Within LAK on r2SCAN+rVV10 geometries, 2H-MoS2 (P63/mmc) with W on 4.17% of the Mo sites (7.7×10²⁰ cm⁻³) (bulk layered crystal, periodic array of neutral dopants, at the undoped r2SCAN+rVV10 lattice, no spin-orbit coupling) (remark: not checked against measurements) is found to have a number of free carriers per dopant in the host's bands of 0.00. Within r2SCAN, In<sub>2</sub>O<sub>3</sub> (Ia-3) doped with manganese to 9.5×10²⁰ cm⁻³ (3.12% of the indium sites) (charge-neutral periodic doping, site bonded to 6 oxygen atoms, cell fixed to the undoped r2SCAN lattice, dopant site symmetry 2, no spin-orbit interaction) (remark: not checked against measurements; another form is close in energy, and other methods may prefer it; one dopant per cell can't show mixed charge states) is found to have a number of free carriers per dopant in the host's bands of 0.00. Within TASK on r2SCAN geometries, AlN (P63mc) with Se on 1.39% of the N sites (6.7×10²⁰ cm⁻³) (periodic array of neutral dopants, at the undoped r2SCAN lattice, site symmetry m, no spin-orbit coupling) (remark: not checked against measurements; one dopant per cell can't show mixed charge states) is found to have a number of free carriers per dopant in the host's bands of 0.00. 4H-SiC (P63mc) with O on 2.78% of the C sites (1.3×10²¹ cm⁻³) (periodic array of neutral dopants, site beside 4 Si (quasi-cubic), at the undoped r2SCAN lattice, site symmetry m, no spin-orbit coupling) was studied in HSE06 on r2SCAN geometries (remark: not checked against measurements; another form is close in energy, and other methods may prefer it; one dopant per cell can't show mixed charge states), where its number of free carriers per dopant in the host's bands equals 0.00. diamond:Ge (Fd-3m host, 0.781% Ge occupancy of the C sites, 1.4×10²¹ dopants per cm³) (without spin-orbit coupling, periodic arrangement of neutral dopant atoms, undoped bulk r2SCAN cell dimensions) was studied in r2SCAN (remark: not checked against measurements), where its number of free carriers per dopant in the host's bands equals 0.00. Within LAK on r2SCAN+rVV10 geometries, 2H-WSe<sub>2</sub> (P63/mmc) containing 2.0×10²¹ cm⁻³ substitutional S_Se defects (6.25% of Se sites) (layered crystal in bulk form, neutral dopant superlattice, r2SCAN+rVV10 cell parameters of the undoped host, SOC excluded) (remark: not checked against measurements) is found to have a number of free carriers per dopant in the host's bands of 0.00. Within HSE06 on r2SCAN geometries, Ga-substituted InAs (F-43m, 3.12% Ga occupancy on the In site, 5.6×10²⁰ cm⁻³) (periodically arranged neutral impurities, cell dimensions from r2SCAN+rVV10 for the undoped crystal, no spin-orbit interaction) (remark: not checked against measurements) is found to have a number of free carriers per dopant in the host's bands of 0.00, a theoretical band gap of the undoped host of 0.385 eV and a theoretical gap between the doped cell's filled and empty bands (at the sampled k-points) of 0.361 eV. Within r2SCAN, substitutionally Sn-doped MgZnO<sub>2</sub> (Pmc21, 12.5% of Zn sites, 2.6×10²¹ cm⁻³) (ordered alloy, periodic dopants in charge state q = 0, undoped lattice parameters from r2SCAN, w/o SOC) (remark: not checked against measurements; the host is distorted throughout the cell; one dopant per cell can't show mixed charge states) is found to have a number of free carriers per dopant in the host's bands of 0.00. Within TASK on r2SCAN geometries, the P-4m2 phase of Si<sub>3</sub>Ge with carbon substituted for 0.521% of its silicon atoms (1.9×10²⁰ dopants per cm³) (ordered alloy, neutral dopant array, 4 Si nearest neighbours, unrelaxed cell (undoped r2SCAN lattice), site symmetry -42m, SOC off) (remark: not checked against measurements; another form is close in energy, and other methods may prefer it) is found to have a number of free carriers per dopant in the host's bands of 0.00. Within r2SCAN, a 3C-SiC crystal (F-43m) with 1.5×10²¹ cadmium atoms per cubic centimeter incorporated on 3.12% of its silicon sites (without spin-orbit coupling, periodic arrangement of neutral dopant atoms, undoped bulk r2SCAN cell dimensions) (remark: not checked against measurements; one dopant per cell can't show mixed charge states) is found to have a number of free carriers per dopant in the host's bands of 0.00. rutile GeO2 (P42/mnm) with Mo on 2.08% of the Ge sites (7.5×10²⁰ cm⁻³) (periodic array of neutral dopants, at the undoped r2SCAN lattice, no spin-orbit coupling) was studied in TASK on r2SCAN geometries (remark: not checked against measurements; one dopant per cell can't show mixed charge states), where its number of free carriers per dopant in the host's bands equals 0.00.